DFT results

Calculations on Ti4Sb2AsP [#164] with r²SCAN yield an ε2 at 3 eV excluding the intraband (Drude) term of 18 and an ε2 at 5 eV excluding the intraband (Drude) term of 8.0.